Simulation summary

formula & space group & case & theory & remark & result \\
\hline
MoS⁻ formation by gas-phase elimination of atomic S from MoS$_{2}$⁻ & - & - & ωB97M-V//ωB97X-D3(BJ) & not checked against measurements & reaction energy for dissociation at 0 K 5.61 eV \\
N$_{2}$H$_{4}$* + F* → NH$_{2}$NH* + HF* over Ir(111) at an F precoverage of 7.8 per nm² & - & lateral cell area: 1.03 nm² & RPBE//rev-vdW-DF2 & - & ΔΔE_TS (covered − clean, each vs. gas phase) -0.95 eV \\
otherwise H-covered Si(001) with a (2×1) reconstruction & - & reaction GeCl4(g) → GeCl3* + Cl* (dissociative adsorption) at the two atoms of one dimer (bare Si and bare Si), lateral cell area of 2.36 nm² & r2SCAN+rVV10 & this method missed its lab check on barriers & barrier height referenced to the adsorbed state 0.21 eV; E$_{TS}$ relative to separated reactants -0.20 eV; reverse barrier height E$_{b}$,rev 3.11 eV; overall energy barrier (largest rise from any state to a later one) 0.21 eV \\
amorphous Si$_{3}$N$_{4}$ with surface densities of 4.3 NH$_{2}$ and 4.3 NH per nm² & - & reaction NH2* + HCOOH → O2CH* + NH3, slab cell with a surface area of 1.16 nm² & ωB97M-V//r2SCAN+rVV10 & r2SCAN+rVV10 missed its lab check on barriers; its edge-sharing tetrahedra may be unusually reactive; one patch of a glass that a learned potential made; the slab has a lower form & surface reaction barrier starting from the adsorbed state 0.86 eV; E$_{TS}$ relative to the separated reactants -0.05 eV \\
a-Al$_{2}$O$_{3}$ with an OH site density of 7.2 sites/nm² & - & reaction [C3H4F3S]* + MoO2Cl2 → Cl* + [C3H4F3S]MoO2Cl at a full inhibitor layer of CF3C2H4SH (bound by CF3C2H4SH + OH* → C3H4SF3* + H2O; 2.7 per nm²), 1.11 nm² periodic slab, gas held at 10 Pa & transition-state theory on ωB97M-V//r2SCAN+rVV10 & not checked against measurements; no saddle was found; one patch of a glass that a learned potential made; the products lie above the transition state; the slab has a lower form; with estimated vibrations & log₁₀ of the net reaction rate per surface site (s⁻¹) at 250 °C, side reactions ignored 4.2; log₁₀ of the net reaction rate per surface site (s⁻¹) at 400 °C, side reactions ignored 4.1; log₁₀ of the net reaction rate per surface site (s⁻¹) at 550 °C, side reactions ignored 4.1 \\
β-Ga$_{2}$O$_{3}$ & - & vacancy-germanium pair (V$_\text{Ga}$–Ge$_\text{Ga}$), charge -1, spin 1/2, on the Ga site with 4 O at a mean 1.84 Å and the Ga site with 4 O at a mean 1.84 Å, about Cs symmetry, nucleus: Ga with 4 O at 1.84 Å, 4.23 Å from the atom with the most spin & HSE06 hybrid DFT & this charge is never the stable one; the isotropic part lacks core polarization & gallium-69 hyperfine parameter along the principal axis of weakest coupling 2.66 MHz; intermediate-magnitude principal value of the ⁶⁹Ga hyperfine tensor 2.77 MHz; ⁶⁹Ga A-tensor eigenvalue of largest magnitude 12.4 MHz \\
RuAl & Pm-3m, cubic & chlorine at an interstitial site (Cl$_\text{i}$), energetically preferred site, Cl with 2 Al and 4 Ru neighbors & r2SCAN meta-GGA & rough, from a coarse k-mesh & V$_{rel}$ 20.8 Å^3 \\
amorphous In-Ga-Zn oxide (In:Ga:Zn = 1:3:2) & - & O atom (bonded to 2 Ga and 1 Zn; 3.53 Å from the defect) at an O vacancy (charge +2; the missing O was bonded to 2 Ga and 1 Zn; nearest metals Ga at 2.3 Å, Zn at 2.7 Å, Ga at 3.2 Å, Ga at 3.4 Å and Zn at 3.5 Å) & r2SCAN meta-GGA & such values missed their lab check; a learned potential made the glass & ¹⁷O NMR quadrupolar coupling parameter C_Q 5.20 MHz; asymmetry η$_{Q}$ of the quadrupole coupling tensor 0.37 \\
B4 ZnO & - & sulfur-lithium pair (S$_\text{O}$–Li$_\text{Zn}$), charge -1, atom: Li with 3 O at 1.93 to 1.94 Å and 1 S at 2.27 Å, part of the defect & HSE06 ΔSCF on r2SCAN geometries & such values missed their lab check, which had only other elements & Li 1s core-level shift with respect to Li_Zn in the -1 charge state -0.11 eV \\
pair of neutral Al and Tc atoms in vacuum & - & lowest-energy electronic solution found, head-on encounter, energy as E$_{CM}$ & scalar-relativistic CCSD(T) & not checked against measurements & minimum approach distance at an energy of 3000 eV 0.3421 Å \\
Ge-Si bond oxidation by H$_{2}$O$_{2}$(aq) (SiGe under native oxide, cluster model Ge(OSiH$_{3}$)$_{2}$(SiH$_{3}$)-SiH$_{3}$) & - & stepwise oxidation mechanism, 3 additional explicit waters, etchant concentration 1 mol/L & ωB97M-V/SMD//B3LYP-D4 & this method missed its lab check; ωB97M-V's barriers for Ge and SiGe are far above those from measured etch rates & Gibbs free energy barrier at 25 °C (largest rise from the reactants or any preceding minimum) 95.4 kJ mol⁻¹; log10 of the pseudo-first-order Eyring rate constant per bond in s⁻¹ at 25 °C and 1 mol/L etchant -3.9; common logarithm of the per-bond second-order rate constant k$_{2}$ in L mol⁻¹ s⁻¹ (Eyring theory, 25 °C, infinite dilution) -3.9 \\
bond scission of adsorbed CH$_{3}$N(CH)CH$_{2}$CH(CH$_{3}$)O that gives CH$_{3}$N(C)CH$_{2}$CH(CH$_{3}$)O* and H* on nickel (111) & - & - & rev-vdW-DF2 & not checked against measurements & reaction energy for separately adsorbed reactants and products -0.79 eV \\